Task: estimate the PET-OMAD-S (machine-learned potential) result for Ga5P2Bi3 (Imm2) (-4.5% biaxial strain in the (100) plane).
Answer: energy relative to the unstrained structure 31.28 meV atom⁻¹ and avg. in-plane stress (+ = tension) -4.218 GPa

Task: estimate the MACE-MPA-0 (machine-learned potential) result for Ba3FeN3 (P6_3/m, #176) (-1.5% biaxial strain parallel to (0001)).
Answer: energy relative to the unstrained structure 2.675 meV atom⁻¹ and avg. in-plane stress (+ = tension) -1.290 GPa

Q: What does PBEsol give for Be3ZnO4 (I-42m, #121) (+1.5% biaxial strain parallel to (001))?
A: The energy relative to the unstrained structure is 2.768 meV atom⁻¹ and the avg. in-plane stress (+ = tension) is 3.830 GPa.

Task: estimate the PBEsol result for InAlO3 (R3c) (+3% biaxial strain in the (11-20) plane).
Answer: energy relative to the unstrained structure 17.05 meV atom⁻¹ and avg. in-plane stress (+ = tension) 8.678 GPa

Q: What does r2SCAN give for TiCoCu2 (P4mm, #99) (+1.5% (001) biaxial strain, out-of-plane dimension fixed) (remark: doubtful: it includes the strain energy of another functional's geometry)?
A: The energy relative to the unstrained structure is -1.062 meV atom⁻¹.

Q: What does PET-MAD-S 1.6 (machine-learned potential) give for Y4Al4Ge3Si (Amm2, #38) (+1% biaxial strain parallel to (001))?
A: The energy relative to the unstrained structure is 2.107 meV atom⁻¹ and the avg. in-plane stress (+ = tension) is 1.669 GPa.

Task: estimate the SevenNet-l3i5 (machine-learned potential) result for CdZn3Te4 (P3m1, #156) (ε_[0001] = +0.5%, uniaxial).
Answer: energy relative to the unstrained structure 0.173 meV atom⁻¹ and tension-positive uniaxial stress 0.348 GPa

Task: estimate the PET-OMat-S (machine-learned potential) result for Ba2ScNbO6 (P4/mmm, #123) (ε_[110] = +1%, uniaxial).
Answer: energy relative to the unstrained structure 1.015 meV atom⁻¹ and tension-positive uniaxial stress 2.228 GPa